At the PET-MAD-S 1.6 (machine-learned potential) level, Mg₉Zr₃Zn₂Cu₂₂ intermetallic (Cm, #8) (small pair separation) shows a pairwise interaction energy ΔE_int (positive = repulsive) of 0.195 eV. At the SG4 level, a (110) slab of MgTaNi₂ intermetallic (P4/mmm, #123) (thickness t = 4.3 Å) shows a vacuum work function of 4.10 eV. At the PET-OMat-S (machine-learned potential) level, Ti₅Ir₆Zn intermetallic (Immm, #71) shows a minimum optical phonon frequency ω_min at the Γ point (imaginary modes negative) of -25.68 1/cm. At the HSE level, a neutral Pd vacancy in PdGeTe (P213) (24-atom cell, from the pure elements) (remark: doubtful: it includes the strain energy of another functional's geometry) shows an E_f of 2.30 eV. According to r2SCAN+D3(BJ), beta-C₂O₄Zn has a lattice parameter along the a axis of 5.338 Å, a unit-cell parameter b of 5.042 Å and a lattice constant c of 6.096 Å. At the LAK level, P₃SSc₄ (Cmmm, #65) shows a near-Fermi-level density of states (DOS, window half-width ≈ 0.4 eV) of 0.231 states/eV per atom. According to GGA-PBEsol, a (101) slab of V₅Cr₄Zn intermetallic (P4/mmm, #123) (thickness t = 8.6 Å) has a calculated Eg of 0.00 eV. According to HSE12s, a Zn-on-Ag substitution (Zn_Ag) in a sheet of silver technetium bromide (Ag₂TcBr₆) (substitution level 1/8) has a near-Fermi-level density of states (DOS, window half-width ≈ 0.4 eV) of 0.395 states/eV per atom. According to GGA-PBEsol, orthorhombic inverse perovskite OSiSr₃ (100) (thickness t = 7.1 Å) has a valence band maximum below the vacuum level of 1.97 eV. According to r²SCAN, a neutral H interstitial (Hᵢ) in zirconium tantalum molybdenum carbide (Zr₂TaMoC₄) (P1, #1) (32-atom simulation cell) has a max. displacement of host atoms of 0.294 Å. According to vdW-DF2, Mn₄FePt₃ intermetallic (Pmmm, #47) has a near-Fermi-level density of states (DOS, window half-width ≈ 0.4 eV) of 0.959 states/eV per atom, a degree of spin polarisation around EF of 15.96 % and a largest atomic spin magnetic moment of 3.498 μ_B. According to MACE-MPA-0+D3(BJ) (machine-learned potential), a Bi-on-Te substitution (Bi_Te) in ordered GaTe₀.₂₅Se₀.₇₅ (Pmn2₁, #31) (substitution level 1/4) has a ΔE_sub of 1.19 eV.